DFT results

Formula, Symmetry, Theory, Result
rhombohedral Ca2 Ga2 Mg2 Sr1, "R-3m, #166", r2SCAN meta-GGA, imaginary dielectric function ε_2 (interband only) at 0.5 eV 23; imaginary dielectric function ε_2 (interband only) at 0.75 eV 16; imaginary dielectric function ε_2 (interband only) at 1 eV 19; imaginary dielectric function ε_2 (interband only) at 1.25 eV 23; imaginary dielectric function ε_2 (interband only) at 1.5 eV 25; imaginary dielectric function ε_2 (interband only) at 2 eV 18
hexagonal Ga2 Rh1 Y6, "P-62m, #189", r2SCAN meta-GGA, imaginary dielectric function ε_2 (interband only) at 0.5 eV 72; imaginary dielectric function ε_2 (interband only) at 0.75 eV 64; imaginary dielectric function ε_2 (interband only) at 1 eV 40; imaginary dielectric function ε_2 (interband only) at 1.25 eV 31; imaginary dielectric function ε_2 (interband only) at 1.5 eV 21; imaginary dielectric function ε_2 (interband only) at 2 eV 11
Sc3Ru2Ir, P-3m1, r2SCAN meta-GGA, imaginary dielectric function ε_2 (interband only) at 0.5 eV 25; imaginary dielectric function ε_2 (interband only) at 0.75 eV 8.1; imaginary dielectric function ε_2 (interband only) at 1 eV 3.3; imaginary dielectric function ε_2 (interband only) at 1.25 eV 6.1; imaginary dielectric function ε_2 (interband only) at 1.5 eV 5.9; imaginary dielectric function ε_2 (interband only) at 2 eV 11
tetragonal As4 In1 La2 Rh3, "P-4m2, #115", r2SCAN meta-GGA, imaginary dielectric function ε_2 (interband only) at 0.5 eV 49; imaginary dielectric function ε_2 (interband only) at 0.75 eV 30; imaginary dielectric function ε_2 (interband only) at 1 eV 24; imaginary dielectric function ε_2 (interband only) at 1.25 eV 20; imaginary dielectric function ε_2 (interband only) at 1.5 eV 17; imaginary dielectric function ε_2 (interband only) at 2 eV 16
hexagonal P1 Pd1 Pr1, "P63/mmc, #194", r2SCAN meta-GGA, imaginary dielectric function ε_2 (interband only) at 3 eV 9.2; imaginary dielectric function ε_2 (interband only) at 5 eV 8.5
orthorhombic Al1 Pd1 Sr1, "Pnma, #62", r2SCAN meta-GGA, imaginary dielectric function ε_2 (interband only) at 3 eV 5.8; imaginary dielectric function ε_2 (interband only) at 5 eV 3.5
rhombohedral Al3 Cu2 Pd2, "R-3m, #166", r2SCAN meta-GGA, imaginary dielectric function ε_2 (interband only) at 0.5 eV 29; imaginary dielectric function ε_2 (interband only) at 0.75 eV 11; imaginary dielectric function ε_2 (interband only) at 1 eV 5.7; imaginary dielectric function ε_2 (interband only) at 1.25 eV 4.1; imaginary dielectric function ε_2 (interband only) at 1.5 eV 3.1; imaginary dielectric function ε_2 (interband only) at 2 eV 2.4
tetragonal Ga1 Pd5 Sb1, "P4/mmm, #123", r2SCAN meta-GGA, imaginary dielectric function ε_2 (interband only) at 0.5 eV 21; imaginary dielectric function ε_2 (interband only) at 0.75 eV 31; imaginary dielectric function ε_2 (interband only) at 1 eV 62; imaginary dielectric function ε_2 (interband only) at 1.25 eV 62; imaginary dielectric function ε_2 (interband only) at 1.5 eV 48; imaginary dielectric function ε_2 (interband only) at 2 eV 26
tetragonal Ag4 Ca1 Sc3, "P4/mmm, #123", r2SCAN meta-GGA, imaginary dielectric function ε_2 (interband only) at 0.5 eV 60; imaginary dielectric function ε_2 (interband only) at 0.75 eV 18; imaginary dielectric function ε_2 (interband only) at 1 eV 10; imaginary dielectric function ε_2 (interband only) at 1.25 eV 6.2; imaginary dielectric function ε_2 (interband only) at 1.5 eV 6.4; imaginary dielectric function ε_2 (interband only) at 2 eV 8.0
monoclinic ordered In1.75Ga0.25Sn, "C2/m, #12", r2SCAN meta-GGA, imaginary dielectric function ε_2 (interband only) at 0.5 eV 184; imaginary dielectric function ε_2 (interband only) at 0.75 eV 112; imaginary dielectric function ε_2 (interband only) at 1 eV 70; imaginary dielectric function ε_2 (interband only) at 1.25 eV 48; imaginary dielectric function ε_2 (interband only) at 1.5 eV 34; imaginary dielectric function ε_2 (interband only) at 2 eV 21
rhombohedral Cu9 In2 Mg1, "R-3m, #166", r2SCAN meta-GGA, imaginary dielectric function ε_2 (interband only) at 0.5 eV 151; imaginary dielectric function ε_2 (interband only) at 0.75 eV 63; imaginary dielectric function ε_2 (interband only) at 1 eV 22; imaginary dielectric function ε_2 (interband only) at 1.25 eV 11; imaginary dielectric function ε_2 (interband only) at 1.5 eV 10; imaginary dielectric function ε_2 (interband only) at 2 eV 13
monoclinic Al1 Pd8 Se2, "C2/m, #12", r2SCAN meta-GGA, imaginary dielectric function ε_2 (interband only) at 0.5 eV 63; imaginary dielectric function ε_2 (interband only) at 0.75 eV 43; imaginary dielectric function ε_2 (interband only) at 1 eV 38; imaginary dielectric function ε_2 (interband only) at 1.25 eV 35; imaginary dielectric function ε_2 (interband only) at 1.5 eV 26; imaginary dielectric function ε_2 (interband only) at 2 eV 18
Chevrel phase MgMo6S8, -, r2SCAN meta-GGA, imaginary dielectric function ε_2 (interband only) at 0.5 eV 14; imaginary dielectric function ε_2 (interband only) at 0.75 eV 4.3; imaginary dielectric function ε_2 (interband only) at 1 eV 3.4; imaginary dielectric function ε_2 (interband only) at 1.25 eV 3.7; imaginary dielectric function ε_2 (interband only) at 1.5 eV 2.3; imaginary dielectric function ε_2 (interband only) at 2 eV 16
hexagonal Cu1 Ni3, "P63/mmc, #194", r2SCAN meta-GGA, imaginary dielectric function ε_2 (interband only) at 3 eV 9.4; imaginary dielectric function ε_2 (interband only) at 5 eV 4.9
La3Au4Zn2, C2/m, r2SCAN meta-GGA, imaginary dielectric function ε_2 (interband only) at 0.5 eV 81; imaginary dielectric function ε_2 (interband only) at 0.75 eV 62; imaginary dielectric function ε_2 (interband only) at 1 eV 43; imaginary dielectric function ε_2 (interband only) at 1.25 eV 30; imaginary dielectric function ε_2 (interband only) at 1.5 eV 22; imaginary dielectric function ε_2 (interband only) at 2 eV 9.2
rhombohedral Au1 Ni1 Pt2, "R-3m, #166", r2SCAN meta-GGA, imaginary dielectric function ε_2 (interband only) at 0.5 eV 47; imaginary dielectric function ε_2 (interband only) at 0.75 eV 53; imaginary dielectric function ε_2 (interband only) at 1 eV 43; imaginary dielectric function ε_2 (interband only) at 1.25 eV 33; imaginary dielectric function ε_2 (interband only) at 1.5 eV 28; imaginary dielectric function ε_2 (interband only) at 2 eV 18
hexagonal Ca3 In3 Rh2, "P-62m, #189", r2SCAN meta-GGA, imaginary dielectric function ε_2 (interband only) at 0.5 eV 61; imaginary dielectric function ε_2 (interband only) at 0.75 eV 34; imaginary dielectric function ε_2 (interband only) at 1 eV 24; imaginary dielectric function ε_2 (interband only) at 1.25 eV 11; imaginary dielectric function ε_2 (interband only) at 1.5 eV 9.9; imaginary dielectric function ε_2 (interband only) at 2 eV 11
LaAc2ThBi4, P2/m, r2SCAN+rVV10, imaginary dielectric function ε_2 (interband only) at 3 eV 14; imaginary dielectric function ε_2 (interband only) at 5 eV 12
tetragonal Al2 Au1 Pd2, "P4/mbm, #127", r2SCAN meta-GGA, imaginary dielectric function ε_2 (interband only) at 0.5 eV 43; imaginary dielectric function ε_2 (interband only) at 0.75 eV 27; imaginary dielectric function ε_2 (interband only) at 1 eV 24; imaginary dielectric function ε_2 (interband only) at 1.25 eV 20; imaginary dielectric function ε_2 (interband only) at 1.5 eV 19; imaginary dielectric function ε_2 (interband only) at 2 eV 12
monoclinic P2 Pd8 S1, "C2/m, #12", r2SCAN meta-GGA, imaginary dielectric function ε_2 (interband only) at 3 eV 12; imaginary dielectric function ε_2 (interband only) at 5 eV 6.3
tetragonal Ag1 Mg1 Sc1 Zr1, "P4mm, #99", r2SCAN meta-GGA, imaginary dielectric function ε_2 (interband only) at 3 eV 8.8; imaginary dielectric function ε_2 (interband only) at 5 eV 4.2
tetragonal Ga1 P1 Ru2, "P4/mmm, #123", r2SCAN meta-GGA, imaginary dielectric function ε_2 (interband only) at 3 eV 24; imaginary dielectric function ε_2 (interband only) at 5 eV 7.6
orthorhombic Ag1 Sc2, "Pnma, #62", r2SCAN meta-GGA, imaginary dielectric function ε_2 (interband only) at 0.5 eV 51; imaginary dielectric function ε_2 (interband only) at 0.75 eV 39; imaginary dielectric function ε_2 (interband only) at 1 eV 35; imaginary dielectric function ε_2 (interband only) at 1.25 eV 26; imaginary dielectric function ε_2 (interband only) at 1.5 eV 24; imaginary dielectric function ε_2 (interband only) at 2 eV 13
trigonal In1 Mg2 Pd3, "P-3m1, #164", r2SCAN meta-GGA, imaginary dielectric function ε_2 (interband only) at 3 eV 5.6; imaginary dielectric function ε_2 (interband only) at 5 eV 4.9